DFT results

Compound; Space group; Theory; Remark; E_form [eV/atom]; observed
PbSSeSn3Te2; I4mm; PET-OMat-S (machine-learned potential); -; -0.36; -
Rh2O3(II)-type alumina; -; GGA-PBEsol; -; -3.06; Al2O3 (phase not stated): formation enthalpy = -1676 kJ/mol (298.15 K)
WNi2; P6/mmm; WC; doubtful: it includes the strain energy of another functional's geometry; -0.07; -
Al6CoGa2; P-62m; r2SCAN+rVV10; -; -0.12; -